Calculated properties

TaNbW₂C₄ [P2/m], biaxially strained by +1% in the (100) plane, cell otherwise fixed / DFT-r2SCAN / average nearest-neighbor distance: 2.213 angstrom / shortest W–neighbor distance in the first coordination shell: 2.203 angstrom / longest W bond length in the first coordination shell: 2.216 angstrom
GaAlAsBi [Pmm2], +2% uniaxial deformation along [001], cell otherwise fixed / DFT-PBE / total energy per atom referenced to zero strain: 2.477 meV atom⁻¹ / longitudinal stress in uniaxial tension (+) or compression (−): 1.483 GPa
HfZrTi₂O₈ [C2/m], +1% biaxial strain parallel to (100) / DFT-r2SCAN / lattice parameter along the a axis: 9.317 angstrom / length of lattice vector b: 6.285 angstrom / c-axis length: 4.764 angstrom / crystallographic density Dx: 5.874 g/cm^3 / average nearest-neighbor distance: 1.995 angstrom / shortest Hf–neighbor distance in the first coordination shell: 2.060 angstrom
RuPtNi₂Si₄ [Pm] / DFT-PBE / lattice parameter along the a axis: 5.522 angstrom / length of lattice vector b: 3.197 angstrom / c-axis length: 6.089 angstrom / crystallographic density Dx: 8.124 g/cm^3 / average nearest-neighbor distance: 2.355 angstrom / β (conventional cell): 90.08 deg
TaSbSe₅ [I4mm] / MACE-MPA-0 (machine-learned potential) / min. optical phonon freq. at Γ (imag. as negative): -40.59 cm-1
ordered Mg₀.₄Zn₀.₆O [R3m], -0.8% biaxial strain parallel to (0001) / BLYP+D3 / computed direct gap Eg,dir: 1.508 eV [experiment: Mg0.4Zn0.6O (alloy, wurtzite, P63mc): optical gap = 4.35 eV (film, 298 K, approximate, excitonic absorption edge, barrier layers, optical transmittance)]
BaSrZr2O6 [P4/mmm], +2.4% uniaxial strain along [001] / TPSS (remark: doubtful) / hole effective mass mh* harmonically averaged over directions: 1.295 m_0
VWO5 [Cc] / DFT-PBE / formation enthalpy: -2.2 eV/atom
Ba₄Hf₃ZrS₁₂ [P1̄], -3% uniaxial strain parallel to [001] / DFT-PBEsol / volume: 24 Å3/atom
antiperovskite Co₃ZnC / SevenNet-0 (machine-learned potential) / shear modulus (VRH average): 77.89 GPa / Hill Young's modulus EH: 207.4 GPa / C11: 325.4 GPa / C12: 145.6 GPa / C44: 70.75 GPa / Poisson's ratio (Voigt–Reuss–Hill average): 0.332
BiSbS₃, nanosheet / PET-OMAD-S (machine-learned potential) / average in-plane Young's modulus of the sheet: 54.05 N/m
hafnium oxysulfide [P2₁3], -0.75% biaxial strain parallel to (001) / DFT (LDA) / computed direct gap Eg,dir: 3.345 eV